First-principles data

Calculations on Re3Be4B4 (I4/mmm) with r2SCAN meta-GGA yield a magnetization M of 0.0 Bohr magnetons per atom.